{"formula": "AgCu9", "sg": "No. 65", "xc": "EAM (force field)", "volume [Å³ per atom]": 12}